CCSD(T)//ωB97X-D3(BJ) gives MgCl(NCO) → Mg(NCO) + Cl (gas phase) (remark: not checked against measurements) a bond dissociation energy at 0 K of 4.76 eV.

r2SCAN + SOC predicts that Hf₅ZnSb₃ in P6₃/mcm, No. 193 (at the r2SCAN equilibrium geometry) has a product ρλ of resistivity and mean free path (constant mean free path, along a) of 35.6 ×10⁻¹⁶ Ω m², a product ρλ of resistivity and mean free path (constant mean free path, along c) of 28.8 ×10⁻¹⁶ Ω m² and a product ρλ of resistivity and mean free path (constant mean free path, from the conductivity's mean over directions) of 33.0 ×10⁻¹⁶ Ω m².

r2SCAN gives aluminum at the Σ13 (510)[001] symmetric tilt boundary of body-centered cubic Mo (solute on the Mo site 2.2 Å away from the interface plane, boundary area of 0.76 nm² per solute atom) (remark: this method missed its lab check) a segregation energy from a substitutional site in bulk Mo (negative if bound) of -0.10 eV.

optB88-vdW//rev-vdW-DF2 gives the reaction Si2H6* → SiH3SiH2* + H* on Ni/Si-terminated NiSi(111) precovered with 2.6 Si per nm² (1.16 nm² cell) (remark: the same calculation in rev-vdW-DF2 missed its lab check on clean surfaces' barriers; it binds differently on the clean surface; the clean surface's value is doubtful) an energy of the transition state less that on the clean surface, both relative to the gas of 0.21 eV.

r2SCAN predicts that the O-site Cl dopant in a-InGaZnO₄ (charge +1, as a chloride ion, with Cl bonded to Ga at 2.24 Å, Zn at 2.35 Å) (remark: a learned potential made the glass) has a highest harmonic wavenumber of the defect's atoms, with the host held of 296 cm-1 and a Bader charge of that Cl of -0.60 e.

r2SCAN+rVV10 gives a single Ti atom adsorbed on bare Si(100) in the p(2×2) asymmetric-dimer reconstruction a distance to the nearest Si atom (at its lowest site) of 2.40 Å, a height above the clean surface's outermost atom (at its lowest site) of 0.39 Å, a Bader charge (at its lowest site) of 1.27 e and a magnitude of its Hirshfeld spin moment (at its lowest site) of 0.00 μB.

rev-vdW-DF2//r2SCAN+rVV10 gives the etch step (*O)2Si(OH)2 + HCOOH(g) → (*O)Si(OCHO)(OH)2 + *OH (HCOOH breaking the Si-O back bond; once the site has reacted with 1 H2O) on (101) surface of α-cristobalite SiO₂ with a single-silanol density of 4.9 nm⁻² (supercell cross-section 1.63 nm²) (remark: not checked against measurements) an adsorption energy before reaction (negative if bound) of -0.83 eV, a reaction energy (from the separated reactants to the product) of 0.05 eV and a reaction energy (from the separated reactants to the product, at the best site found) of -0.24 eV.

PBEsol gives the B20 CoSi(001) homojunction at an interfacial Cl coverage of 7.8 atoms nm⁻² (stacking from bottom to top, close-packed rows parallel) (remark: the same calculation in r2SCAN missed its lab check; an idealized interface) a work of separation (at the weakest cut) of 0.57 J/m².